1. CsTlCuCl4 (#11): r2SCAN+U+rVV10 average Bader volume of Cs 37.7 Å³, average Bader volume of Tl 29.8 Å³, average Bader volume of Cu 12.2 Å³, average Bader volume of Cl 31.0 Å³